With HSE06 on r2SCAN geometries, we obtain for an In atom (bonded to 6 O; 2.84 Å from the defect) at interstitial H (charge +1; as a hydroxyl; nearest metals Zn at 2.5 Å, In at 2.8 Å, In at 2.8 Å, Ga at 3.0 Å and In at 3.1 Å) in amorphous InGaZnO4 (cooled at 270 K/ps) (remark: such values missed their lab check, which had only other elements; a learned potential made the glass; the sign means little, as η is near 1) a ¹¹⁵In NQCC (C_Q) of 127 MHz.